r2SCAN gives a Ga atom (bonded to 4 O; 3.88 Å from the defect) at an O vacancy holding two H (charge 0; as two H on metals; the missing O was bonded to 2 Ga and 1 Zn; nearest metals Ga at 1.7 Å, Ga at 2.0 Å, Zn at 2.4 Å, Zn at 3.0 Å and Zn at 3.3 Å) in amorphous gallium-zinc oxide (1:1 Ga:Zn) (remark: not checked against measurements; a learned potential made the glass; with the core hole its sign may differ) a Ga 1s XPS binding energy shift (initial-state approximation) referenced to the mean of all Ga sites in the defect-free film of 0.18 eV and a Ga 1s BE shift (initial state only, same atom, defective minus pristine) of -0.04 eV.